Simulation summary

r2SCAN+rVV10 run on one Cl atom on free-standing monolayer h-BN with a single B vacancy whose 3 rim atoms are replaced by O, at the transition state for passing through (remark: bonds of the sheet break open) finished: vertical distance from the central plane of the sheet = 0.13 Å, Bader charge q on the Cl atom = -0.70 e, atomic magnetic moment of Cl, integrated over the PAW sphere = 0.00 μB, closest Cl···B contact distance between guest and sheet = 1.73 Å, maximum displacement of the membrane atoms = 2.89 Å, ΔE_def of the membrane = 7.05 eV
r2SCAN+rVV10 run on single K atom on free-standing monolayer 1H-MoSe₂ with a V_MoSe6 vacancy complex (one Mo and its six Se neighbours missing), at its landing site (remark: this method missed its lab check) finished: out-of-plane distance from the center plane of the sheet = 2.47 Å
r2SCAN+rVV10 run on one Mn atom on free-standing pristine monolayer 1H-WSe2, at 6% biaxial tension, at its deepest site finished: out-of-plane distance from the center plane of the sheet = 0.01 Å, Mn Bader charge = 0.62 e, μ_Mn (Hirshfeld) = 2.69 μB, net spin moment = 3 μB, distance of closest approach between Mn and W atoms = 2.39 Å, distance of closest approach between Mn and Se atoms = 2.58 Å
r2SCAN+rVV10 run on one Rh atom on free-standing monolayer 1T-ZrS2 with two S vacancies, one in each face and as close as they can be, at its deepest site finished: out-of-plane distance from the center plane of the sheet = 1.12 Å, Rh Bader charge = -0.91 e, distance of closest approach between Rh and S atoms = 2.42 Å, distance of closest approach between Rh and Zr atoms = 2.54 Å
r2SCAN+rVV10 run on single C atom on free-standing graphene, V6 pore, 6 rim C–H terminations (one H per rim atom), landing-site geometry (remark: bonds of the sheet break open) finished: vertical distance from the central plane of the sheet = 0.82 Å, Bader charge q on the C atom = -0.63 e, atomic magnetic moment of C, integrated over the PAW sphere = 0.00 μB, shortest distance from the guest C to the sheet's C = 1.30 Å, maximum displacement of the membrane atoms = 3.32 Å, total magnetic moment = 0.00 μB
r2SCAN+rVV10 run on one Si atom on free-standing graphene with a single C vacancy whose 3 rim atoms are replaced by N, permeation TS finished: vertical distance from the central plane of the sheet = 0.02 Å, Bader charge q on the Si atom = 2.96 e, atomic magnetic moment of Si, integrated over the PAW sphere = 0.00 μB, closest Si···N contact distance between guest and sheet = 1.59 Å, maximum displacement of the membrane atoms = 0.23 Å, ΔE_def of the membrane = 1.99 eV
r2SCAN+rVV10 run on one O atom on free-standing graphene with a divacancy whose 4 rim atoms each carry one H, at its deepest site (remark: a lower state that displaces an atom of the sheet isn't counted) finished: vertical distance from the central plane of the sheet = 0.52 Å, Bader charge q on the O atom = -1.05 e, atomic magnetic moment of O, integrated over the PAW sphere = 0.03 μB, closest O···C contact distance between guest and sheet = 1.45 Å, maximum displacement of the membrane atoms = 1.42 Å, total magnetic moment = 2 μB
r2SCAN+rVV10 run on one S atom on free-standing monolayer h-BN with a vacancy cluster of one N and its three nearest neighbours, permeation TS (remark: bonds of the sheet break open; the top is no saddle, but the path's highest minimum) finished: vertical distance from the central plane of the sheet = 0.11 Å, Bader charge q on the S atom = 1.38 e, atomic magnetic moment of S, integrated over the PAW sphere = 0.32 μB, closest S···N contact distance between guest and sheet = 1.62 Å, maximum displacement of the membrane atoms = 0.52 Å, ΔE_def of the membrane = 1.01 eV
r2SCAN+rVV10 run on one Ar atom on free-standing graphene with a four-atom hole (one C and its three neighbours), in the physisorbed state finished: vertical distance from the central plane of the sheet = 2.92 Å, lateral dist. to defect center = 0.01 Å, Bader charge q on the Ar atom = -0.01 e, closest Ar···C contact distance between guest and sheet = 3.69 Å, maximum displacement of the membrane atoms = 0.00 Å, total magnetic moment = 1 μB
r2SCAN+rVV10 run on one V atom on free-standing monolayer 1H-MoSe2 with two neighbouring empty Se columns, where it lands (remark: this method missed its lab check) finished: out-of-plane distance from the center plane of the sheet = 1.56 Å
r2SCAN+rVV10 run on single V atom on S-deficient freestanding monolayer 1T-ZrS₂, with a closest pair of S atoms removed from the top and bottom surfaces, at the top of the penetration barrier finished: out-of-plane distance from the center plane of the sheet = 0.26 Å, V Bader charge = 0.80 e, distance of closest approach between V and S atoms = 2.40 Å, distance of closest approach between V and Zr atoms = 2.88 Å, energy penalty for distorting the sheet = 1.65 eV
r2SCAN+rVV10 run on Nb single atom on pristine 1T-phase PtS₂ monolayer, free-standing, at the top of the penetration barrier finished: out-of-plane distance from the center plane of the sheet = 0.43 Å, Nb Bader charge = 1.87 e, μ_Nb (Hirshfeld) = 0.02 μB, net spin moment = 1 μB, distance of closest approach between Nb and S atoms = 2.27 Å, distance of closest approach between Nb and Pt atoms = 2.55 Å
r2SCAN+rVV10 run on one Ga adatom on free-standing monolayer 1H-MoS₂ with three vacant S columns around one ring, at the top of the penetration barrier finished: out-of-plane distance from the center plane of the sheet = 0.00 Å, Ga Bader charge = -0.12 e, μ_Ga (Hirshfeld) = 0.02 μB, net spin moment = 1 μB, distance of closest approach between Ga and Mo atoms = 2.35 Å, energy penalty for distorting the sheet = 1.51 eV
r2SCAN+rVV10 run on single Ca atom on free-standing graphene with a divacancy co-doped by N and O alternating over its 4 rim sites, at its landing site (remark: this method missed its lab check) finished: out-of-plane distance from the center plane of the sheet = 1.20 Å
r2SCAN+rVV10 run on one Si atom on a free-standing trigonal-prismatic (1H) MoS₂ monolayer with one missing S in each face at the closest possible spacing, permeation TS (remark: bonds of the sheet break open) finished: vertical distance from the central plane of the sheet = 0.02 Å, Bader charge q on the Si atom = 0.52 e, atomic magnetic moment of Si, integrated over the PAW sphere = 0.02 μB, closest Si···Mo contact distance between guest and sheet = 2.25 Å, maximum displacement of the membrane atoms = 0.61 Å, ΔE_def of the membrane = 3.84 eV